First-principles data

r2SCAN meta-GGA gives Ru2VGa (Fm-3m) a calculated VBM–CBM gap of 0.00 eV.